Relaxed structures from a DFT study of CF2C(O)O adsorbed on Ir(111) precovered with 7.8 F per nm²

They can include metastable forms and reference structures, such as a clean host or a free molecule. Learned potentials proposed many of the starting structures, and made any amorphous part.

A slab (C2F10Ir96O2), relaxed in rev-vdW-DF2 with the first 64 atoms held:
110
Lattice="10.9144 0 0 -5.4572 9.4522 0 0 0 27.5" pbc="T T F"
Ir 1.364 0.788 6
Ir 4.093 0.788 6
Ir 6.822 0.788 6
Ir 9.55 0.788 6
Ir 0 3.151 6
Ir 2.729 3.151 6
Ir 5.457 3.151 6
Ir 8.186 3.151 6
Ir -1.364 5.514 6
Ir 1.364 5.514 6
Ir 4.093 5.514 6
Ir 6.822 5.514 6
Ir -2.729 7.877 6
Ir 0 7.877 6
Ir 2.729 7.877 6
Ir 5.457 7.877 6
Ir 0 0 8.228
Ir 2.729 0 8.228
Ir 5.457 0 8.228
Ir 8.186 0 8.228
Ir -1.364 2.363 8.228
Ir 1.364 2.363 8.228
Ir 4.093 2.363 8.228
Ir 6.822 2.363 8.228
Ir -2.729 4.726 8.228
Ir 0 4.726 8.228
Ir 2.729 4.726 8.228
Ir 5.457 4.726 8.228
Ir -4.093 7.089 8.228
Ir -1.364 7.089 8.228
Ir 1.364 7.089 8.228
Ir 4.093 7.089 8.228
Ir 0 1.575 10.456
Ir 2.729 1.575 10.456
Ir 5.457 1.575 10.456
Ir 8.186 1.575 10.456
Ir -1.364 3.938 10.456
Ir 1.364 3.938 10.456
Ir 4.093 3.938 10.456
Ir 6.822 3.938 10.456
Ir -2.729 6.301 10.456
Ir 0 6.301 10.456
Ir 2.729 6.301 10.456
Ir 5.457 6.301 10.456
Ir -4.093 8.665 10.456
Ir -1.364 8.665 10.456
Ir 1.364 8.665 10.456
Ir 4.093 8.665 10.456
Ir 1.364 0.788 12.684
Ir 4.093 0.788 12.684
Ir 6.822 0.788 12.684
Ir 9.55 0.788 12.684
Ir 0 3.151 12.684
Ir 2.729 3.151 12.684
Ir 5.457 3.151 12.684
Ir 8.186 3.151 12.684
Ir -1.364 5.514 12.684
Ir 1.364 5.514 12.684
Ir 4.093 5.514 12.684
Ir 6.822 5.514 12.684
Ir -2.729 7.877 12.684
Ir 0 7.877 12.684
Ir 2.729 7.877 12.684
Ir 5.457 7.877 12.684
Ir 1.369 2.335 14.922
Ir 6.829 2.339 14.92
Ir 4.097 2.357 14.897
Ir -2.712 4.726 14.925
Ir -0.006 4.711 14.892
Ir 2.738 4.715 14.868
Ir 5.459 4.715 14.871
Ir -4.076 7.093 14.933
Ir -1.373 7.094 14.928
Ir 1.369 7.103 14.899
Ir 4.103 7.109 14.89
Ir 8.196 0.001 14.959
Ir 9.553 2.35 14.957
Ir -5.449 9.446 14.963
Ir -2.716 9.449 14.965
Ir 0.003 9.446 14.96
Ir 1.391 3.971 17.04
Ir 6.791 3.957 17.037
Ir 0.054 6.265 17.043
Ir 2.737 6.26 17.042
Ir 5.441 6.257 17.039
Ir 0.025 1.586 17.109
Ir 2.726 1.593 17.096
Ir 5.472 1.585 17.097
Ir 8.171 1.592 17.106
Ir -1.341 3.951 17.101
Ir -2.73 6.269 17.107
Ir -4.087 8.638 17.116
Ir -1.341 8.624 17.104
Ir 1.379 8.62 17.113
Ir 4.101 8.617 17.108
Ir 4.095 3.983 17.197
F 0.063 1.61 19.013
F 8.141 1.623 19.012
F -1.28 3.988 19.018
F -2.783 6.222 19.022
F 4.105 8.539 19.017
F -4.082 8.627 19.017
F -1.327 8.576 19.009
F 1.377 8.556 19.026
O 2.969 1.735 19.14
O 5.25 1.736 19.146
C 4.109 2.325 19.256
C 4.107 3.845 19.317
F 3.014 4.371 19.906
F 5.203 4.377 19.894

A slab (C2F10Ir96O2), relaxed in rev-vdW-DF2 with the first 64 atoms held:
110
Lattice="10.9144 0 0 -5.4572 9.4522 0 0 0 27.5" pbc="T T F"
Ir 1.364 0.788 6
Ir 4.093 0.788 6
Ir 6.822 0.788 6
Ir 9.55 0.788 6
Ir 0 3.151 6
Ir 2.729 3.151 6
Ir 5.457 3.151 6
Ir 8.186 3.151 6
Ir -1.364 5.514 6
Ir 1.364 5.514 6
Ir 4.093 5.514 6
Ir 6.822 5.514 6
Ir -2.729 7.877 6
Ir 0 7.877 6
Ir 2.729 7.877 6
Ir 5.457 7.877 6
Ir 0 0 8.228
Ir 2.729 0 8.228
Ir 5.457 0 8.228
Ir 8.186 0 8.228
Ir -1.364 2.363 8.228
Ir 1.364 2.363 8.228
Ir 4.093 2.363 8.228
Ir 6.822 2.363 8.228
Ir -2.729 4.726 8.228
Ir 0 4.726 8.228
Ir 2.729 4.726 8.228
Ir 5.457 4.726 8.228
Ir -4.093 7.089 8.228
Ir -1.364 7.089 8.228
Ir 1.364 7.089 8.228
Ir 4.093 7.089 8.228
Ir 0 1.575 10.456
Ir 2.729 1.575 10.456
Ir 5.457 1.575 10.456
Ir 8.186 1.575 10.456
Ir -1.364 3.938 10.456
Ir 1.364 3.938 10.456
Ir 4.093 3.938 10.456
Ir 6.822 3.938 10.456
Ir -2.729 6.301 10.456
Ir 0 6.301 10.456
Ir 2.729 6.301 10.456
Ir 5.457 6.301 10.456
Ir -4.093 8.665 10.456
Ir -1.364 8.665 10.456
Ir 1.364 8.665 10.456
Ir 4.093 8.665 10.456
Ir 1.364 0.788 12.684
Ir 4.093 0.788 12.684
Ir 6.822 0.788 12.684
Ir 9.55 0.788 12.684
Ir 0 3.151 12.684
Ir 2.729 3.151 12.684
Ir 5.457 3.151 12.684
Ir 8.186 3.151 12.684
Ir -1.364 5.514 12.684
Ir 1.364 5.514 12.684
Ir 4.093 5.514 12.684
Ir 6.822 5.514 12.684
Ir -2.729 7.877 12.684
Ir 0 7.877 12.684
Ir 2.729 7.877 12.684
Ir 5.457 7.877 12.684
Ir 5.443 0.003 14.928
Ir 8.207 0.009 14.924
Ir 1.368 2.339 14.924
Ir 6.828 2.342 14.918
Ir 4.094 2.363 14.894
Ir -2.712 4.73 14.928
Ir -0.008 4.724 14.926
Ir 2.737 4.712 14.868
Ir 5.459 4.715 14.871
Ir -4.069 7.097 14.936
Ir 1.354 7.076 14.898
Ir 4.102 7.109 14.884
Ir -1.357 2.36 14.958
Ir -1.358 7.085 14.96
Ir -5.446 9.447 14.961
Ir -2.721 9.445 14.966
Ir 1.409 3.954 17.039
Ir 6.789 3.953 17.036
Ir 2.753 6.286 17.037
Ir 5.441 6.263 17.037
Ir 1.39 8.637 17.041
Ir 0.025 1.586 17.109
Ir 2.733 1.593 17.096
Ir 5.485 1.569 17.097
Ir 8.166 1.574 17.107
Ir -1.355 3.939 17.099
Ir -2.75 6.276 17.111
Ir 0.062 6.287 17.112
Ir -4.092 8.643 17.12
Ir -1.325 8.649 17.107
Ir 4.081 8.623 17.104
Ir 4.097 3.988 17.197
F 0.064 1.618 19.014
F 8.121 1.569 19.02
F -1.356 3.938 19.007
F -2.795 6.232 19.021
F 0.161 6.278 19.032
F 4.031 8.536 19.025
F -4.091 8.634 19.021
F -1.288 8.631 19.015
O 2.976 1.746 19.14
O 5.258 1.759 19.148
C 4.114 2.341 19.258
C 4.104 3.86 19.32
F 3.007 4.383 19.9
F 5.196 4.399 19.897

A slab (C2F10Ir96O2), relaxed in rev-vdW-DF2 with the first 64 atoms held:
110
Lattice="10.9144 0 0 -5.4572 9.4522 0 0 0 27.5" pbc="T T F"
Ir 1.364 0.788 6
Ir 4.093 0.788 6
Ir 6.822 0.788 6
Ir 9.55 0.788 6
Ir 0 3.151 6
Ir 2.729 3.151 6
Ir 5.457 3.151 6
Ir 8.186 3.151 6
Ir -1.364 5.514 6
Ir 1.364 5.514 6
Ir 4.093 5.514 6
Ir 6.822 5.514 6
Ir -2.729 7.877 6
Ir 0 7.877 6
Ir 2.729 7.877 6
Ir 5.457 7.877 6
Ir 0 0 8.228
Ir 2.729 0 8.228
Ir 5.457 0 8.228
Ir 8.186 0 8.228
Ir -1.364 2.363 8.228
Ir 1.364 2.363 8.228
Ir 4.093 2.363 8.228
Ir 6.822 2.363 8.228
Ir -2.729 4.726 8.228
Ir 0 4.726 8.228
Ir 2.729 4.726 8.228
Ir 5.457 4.726 8.228
Ir -4.093 7.089 8.228
Ir -1.364 7.089 8.228
Ir 1.364 7.089 8.228
Ir 4.093 7.089 8.228
Ir 0 1.575 10.456
Ir 2.729 1.575 10.456
Ir 5.457 1.575 10.456
Ir 8.186 1.575 10.456
Ir -1.364 3.938 10.456
Ir 1.364 3.938 10.456
Ir 4.093 3.938 10.456
Ir 6.822 3.938 10.456
Ir -2.729 6.301 10.456
Ir 0 6.301 10.456
Ir 2.729 6.301 10.456
Ir 5.457 6.301 10.456
Ir -4.093 8.665 10.456
Ir -1.364 8.665 10.456
Ir 1.364 8.665 10.456
Ir 4.093 8.665 10.456
Ir 1.364 0.788 12.684
Ir 4.093 0.788 12.684
Ir 6.822 0.788 12.684
Ir 9.55 0.788 12.684
Ir 0 3.151 12.684
Ir 2.729 3.151 12.684
Ir 5.457 3.151 12.684
Ir 8.186 3.151 12.684
Ir -1.364 5.514 12.684
Ir 1.364 5.514 12.684
Ir 4.093 5.514 12.684
Ir 6.822 5.514 12.684
Ir -2.729 7.877 12.684
Ir 0 7.877 12.684
Ir 2.729 7.877 12.684
Ir 5.457 7.877 12.684
Ir 2.726 0.001 14.926
Ir 5.472 0.001 14.926
Ir 1.363 2.344 14.919
Ir 6.831 2.345 14.92
Ir 4.098 2.36 14.893
Ir -2.715 4.724 14.927
Ir -0.004 4.724 14.927
Ir 2.734 4.717 14.871
Ir 5.457 4.715 14.871
Ir -4.071 7.092 14.932
Ir -1.359 7.07 14.929
Ir 1.355 7.092 14.93
Ir 4.1 7.111 14.89
Ir -1.359 2.355 14.959
Ir 2.738 9.45 14.959
Ir 5.457 9.447 14.959
Ir 1.407 3.953 17.04
Ir 6.789 3.957 17.037
Ir 2.76 6.259 17.04
Ir 5.442 6.259 17.041
Ir -1.356 8.655 17.042
Ir 0.025 1.585 17.105
Ir 2.732 1.574 17.088
Ir 5.465 1.573 17.094
Ir 8.169 1.591 17.107
Ir -1.356 3.939 17.101
Ir -2.742 6.29 17.114
Ir 0.033 6.29 17.109
Ir -4.069 8.643 17.114
Ir 1.36 8.643 17.108
Ir 4.101 8.619 17.105
Ir 4.097 3.976 17.205
F 0.065 1.613 19.01
F 8.139 1.615 19.012
F -1.355 3.936 19.008
F -2.769 6.265 19.03
F 0.07 6.264 19.026
F 4.1 8.534 19.015
F -4.035 8.647 19.024
F 1.329 8.646 19.019
O 2.968 1.687 19.154
O 5.241 1.685 19.158
C 4.104 2.281 19.264
C 4.105 3.805 19.317
F 3.01 4.329 19.907
F 5.201 4.33 19.902
